Simulation summary

RbBiZnTe3 in P21/m, #11
functional: r²SCAN+rVV10
E_form: -0.65 eV/atom

CaSn2S3 in I4/mmm, #139
functional: r²SCAN
E_form: -1.07 eV/atom

Cs3Tl3SrBr8 in R-3m, #166
functional: r²SCAN+rVV10
E_form: -1.64 eV/atom

Zr4Cu2O in Fd-3m, #227
functional: r²SCAN
E_form: -0.98 eV/atom